Calculated properties

| Formula | Space group | Functional | Atomic volume [A^3/atom] |
|---|---|---|---|
| PbMgI$_{4}$ (lead magnesium iodide) | P2/m | HSE06+D3 | 36 |
| Cs3Eu4CdMo8O32 | P1 | r²SCAN | 16 |